[r2SCAN+rVV10] K2NaErBr6 [P21/c]: ΔE(VB1–VB2) = 0.00 eV
[r2SCAN meta-GGA] ZnHfTeO6 [P-31c]: ΔE(VB1–VB2) = 0.00 eV
[r2SCAN meta-GGA] Ce2PoO6 [P-3m1]: ΔE(VB1–VB2) = 0.54 eV
[r2SCAN+rVV10] Sr2CaPbBr8 [P2/m]: ΔE(VB1–VB2) = 0.46 eV
[r2SCAN+rVV10] Hg2Cd2ZnTe5 [I-4m2]: ΔE(VB1–VB2) = 0.00 eV
[r2SCAN meta-GGA] Ba2ZrO4 [Pbam]: ΔE(VB1–VB2) = 0.00 eV
[r2SCAN meta-GGA] Ca6N3IBr2 [P-3m1]: ΔE(VB1–VB2) = 0.00 eV
[r2SCAN+rVV10] TlSrScCl6 [P-31c]: ΔE(VB1–VB2) = 0.38 eV
[r2SCAN+rVV10] Sr6Te5Se [C2/m]: ΔE(VB1–VB2) = 0.00 eV
[r2SCAN meta-GGA] YAgSn2S4 [P2/m]: ΔE(VB1–VB2) = 1.10 eV
[r2SCAN meta-GGA] LaY3V4O16 [C222]: ΔE(VB1–VB2) = 0.01 eV
[r2SCAN meta-GGA] NdYCu2O4 [P-3m1]: ΔE(VB1–VB2) = 0.00 eV